| compound | symmetry | theory | result | observed |
|---|---|---|---|---|
| Pd4AuBi intermetallic | C2/m, #12 | r2SCAN | modulus of rigidity 29 GPa; Young's modulus 82 GPa | - |
| holmium erbium sulfide (Ho6ErS8) | Fm-3m, #225 | PBEsol | modulus of rigidity 57 GPa; Young's modulus 142 GPa | - |
| HfZnGa intermetallic | P-6m2, #187 | PBEsol | modulus of rigidity 85 GPa; Young's modulus 210 GPa | - |
| SrCu5P3 | Cmcm | r2SCAN | modulus of rigidity 46 GPa; Young's modulus 120 GPa | - |
| yttrium manganese iron oxide (Y2MnFeO6) | P2_1/c, #14 | r²SCAN+U | modulus of rigidity 78 GPa | - |
| scandium aluminum boride (Sc2AlB6) | Pbam, #55 | r2SCAN | modulus of rigidity 181 GPa; Young's modulus 416 GPa | - |
| LiMgAg4 intermetallic | C2/m, #12 | r2SCAN | modulus of rigidity 19 GPa; Young's modulus 51 GPa | - |
| Cu2GaO2(BO3) ludwigite | - | r²SCAN+U | modulus of rigidity 67 GPa; Young's modulus 177 GPa | - |
| strontium nickel nitride (Sr3Ni7N4) | Immm, #71 | PBEsol | modulus of rigidity 42 GPa; Young's modulus 111 GPa | - |
| Cu2ZnGeTe4 | I-4, #82 | r²SCAN+rVV10 | modulus of rigidity 27 GPa; Young's modulus 70 GPa | - |
| CaHf4O9 | C2/m | r2SCAN | modulus of rigidity 64 GPa; Young's modulus 171 GPa | - |
| TiV2Mn intermetallic | Immm, #71 | r2SCAN | modulus of rigidity 48 GPa; Young's modulus 133 GPa | - |
| lead tantalum oxide (Pb11Ta5O26) | C2/m, #12 | r2SCAN | modulus of rigidity 69 GPa; Young's modulus 176 GPa | - |
| La2SiP | Cmcm, #63 | r²SCAN+rVV10 | modulus of rigidity 41 GPa; Young's modulus 103 GPa | - |
| Ba3RhO5 | Immm | r2SCAN | modulus of rigidity 39 GPa; Young's modulus 103 GPa | - |
| cubic ZrO2 | - | r²SCAN+rVV10 | modulus of rigidity 117 GPa; Young's modulus 306 GPa | Young's modulus 210 GPa (cubic); ZrO2 (monoclinic, P21/c): shear modulus 96.5 GPa |
| Sc7In3 intermetallic | Immm, #71 | r²SCAN+rVV10 | modulus of rigidity 45 GPa; Young's modulus 111 GPa | - |
| jeppeite (K2Ti6O13) | - | r²SCAN+rVV10 | modulus of rigidity 61 GPa; Young's modulus 158 GPa | Young's modulus 274 GPa (single crystal, 298 K, whisker, along its axis) |
| Nd3SbO3 | C2/m | r²SCAN+rVV10 | modulus of rigidity 41 GPa; Young's modulus 108 GPa | - |
| erbium nickel germanide (Er2NiGe) | Amm2, #38 | r2SCAN | modulus of rigidity 44 GPa; Young's modulus 113 GPa | - |
| beta-Nb2N | - | r2SCAN | modulus of rigidity 135 GPa; Young's modulus 348 GPa | - |
| scandium molybdenum oxide (Sc2MoO6) | P4_2/mnm, #136 | r²SCAN+rVV10 | modulus of rigidity 88 GPa; Young's modulus 230 GPa | - |
| manganese titanium oxide (Mn2TiO4) | Imma, #74 | r²SCAN+U | modulus of rigidity 54 GPa; Young's modulus 146 GPa | - |
| Pt3ZnB | R-3m | r2SCAN | modulus of rigidity 67 GPa; Young's modulus 178 GPa | - |
| K2SrP4O12 | I-4, #82 | r2SCAN | modulus of rigidity 24 GPa; Young's modulus 55 GPa | - |
| Cu3TaTe3S | R3m, #160 | r²SCAN+rVV10 | modulus of rigidity 26 GPa; Young's modulus 65 GPa | - |
| CaMn2O4 marokite | - | r²SCAN+U | modulus of rigidity 79 GPa; Young's modulus 196 GPa | - |
| Ba3TaAs3O | Pnma, #62 | r2SCAN | modulus of rigidity 17 GPa; Young's modulus 46 GPa | - |
| calcium terbium ruthenium oxide (Ca2TbRuO6) | P2_1/c, #14 | r2SCAN | modulus of rigidity 74 GPa; Young's modulus 192 GPa | - |
| magnesium titanium oxide (Mg2Ti3O8) | P6_3mc, #186 | r²SCAN+rVV10 | modulus of rigidity 70 GPa; Young's modulus 183 GPa | - |
| iridium silicide (IrSi) | P2_13, #198 | r2SCAN | modulus of rigidity 95 GPa; Young's modulus 255 GPa | - |
| Mg3Te2S | Cc, #9 | r²SCAN+rVV10 | modulus of rigidity 15 GPa; Young's modulus 41 GPa | - |